First-principles data

With hybrid DFT (HSE06), we obtain for Cs₂CuSe₄Ta (Fddd) (temperature: 300) a lattice thermal conductivity along the most conductive direction at 300 K from the Boltzmann transport equation with HSE06 of 0.71 W m-1 K-1, a κL,avg (300 K, isotopically pure, BTE, HSE06) of 0.39 W m-1 K-1, a four-phonon scattering fraction for heat-carrying phonons at 300 K (BTE, HSE06) of 24.7 %, a Λ50 at 300 K (phonon BTE, HSE06) of 3.9 nm, an a-axis lattice thermal conductivity at 300 K (BTE, HSE06) of 0.71 W m-1 K-1 and a lattice thermal conductivity along the b axis at 300 K from the Boltzmann transport equation with HSE06 of 0.25 W m-1 K-1.